Simulation summary

Crystal  Space group  System  Functional  Remark  Result
Hf4PdPtNi2Si4  Pm  -  PBEsol  -  heat of formation -0.85 eV per atom
CaSn2Ge2O9  C2  -  r²SCAN  -  electron band mass 0.34 m0
SrCu2Se2  P-3m1  neutral copper vacancy, supercell size: 45 atoms, reference: pure elements  r2SCAN+SOC  doubtful: it includes the strain energy of another functional's geometry  formation energy E_f -0.06 eV
NaSrRu2O6  Pmc2_1  -  HSE12  -  maximum site-projected spin moment 1.513 μB